Simulation summary

## glaserite-type K3ScV2O8
r2SCAN+rVV10 results
bulk modulus: 60 GPa